Computed values

C₉H₁₁CdCl₂NO₆ (No. 2) by r²SCAN + SOC -> valence spin splitting 0.00 meV, valence spin splitting coefficient α 0.00 eV Å, conduction spin splitting 0.00 meV, conduction spin splitting coefficient α 0.00 eV Å
AsSe₂ (No. 4) by r²SCAN+rVV10 -> volume 25.6 Å³/atom
CaMg₄Pt₂ (No. 136) by DFT-r2SCAN -> quadrupole coupling size (Mg) 8.68 MHz, highest NQR line (Mg) 2.51 MHz
BaYPdS₃ (No. 63) by DFT-r2SCAN -> absorption of a small sphere in water (400 to 700 nm) 4.4 μm²/μm³, absorption of a small sphere in water (700 to 1350 nm) 9.3 μm²/μm³
AlGe (No. 44) by DFT-r2SCAN -> theoretical band gap 0.00 eV
Ta₂Fe₃Al (No. 194) by DFT-r2SCAN -> electrons per atom (filled shells, Ta 5d) 4.1, band centre from the Fermi level (filled shells, Ta 5d) -2.44 eV, electrons per atom (filled shells, Fe 3d) 6.8, band centre from the Fermi level (filled shells, Fe 3d) -2.66 eV, electrons per atom (filled shells, Al 3p) 2.6, band centre from the Fermi level (filled shells, Al 3p) -3.50 eV
CaMgIn₂ (No. 123) by DFT-r2SCAN -> mean Bader charge (Ca) 1.30 e, mean Bader charge (Mg) 1.47 e, mean Bader charge (In) -1.39 e
Zr₆Ir₇Al₁₆ (No. 225) by DFT-r2SCAN -> magnetic moment 0.00 μB/atom
C₄H₁₇MnN₃O₁₀S (No. 2) by r²SCAN+U+rVV10 -> magnetisation 0.18 T
La4SbP2O (Cmcm) by r²SCAN+rVV10 -> colour CIELAB (L*) 64, colour CIELAB (a*) 0.00, colour CIELAB (b*) -1, colour CIELAB (C*) 1
Cs₃SiTe₃ (No. 12) by r²SCAN+rVV10 -> formation energy -1.02 eV/atom
Ag₂WO₄ (No. 58) by DFT-r2SCAN -> density 8.12 g/cm³ [experiment: Ag2WO4 (high-temperature, Pnn2): density 7.88 g/cm³]
Eu(NH₃)(BH₄)₂ (No. 62) by DFT-r2SCAN -> energy above hull 0.0 meV/atom, cohesive energy 3.42 eV/atom, density 2.54 g/cm³
MnGa2WO8 (Cmmm) by r²SCAN+U -> largest spin moment within a sphere 2.59 μB
rock-salt YAs by DFT-r2SCAN (remark: metallic, and in good metals electrons carry most of the heat) -> electronic thermal conductivity by Wiedemann Franz at 300 K 19 W/(m K), bulk over shear modulus 1.42, longitudinal sound speed 5.37 km/s, transverse sound speed 3.23 km/s, mean sound speed 3.58 km/s, Debye temperature 366 K, minimum lattice thermal conductivity 0.78 W/(m K)
Mg3Ga (I4/mmm) by DFT-r2SCAN -> volume 20.3 Å³/atom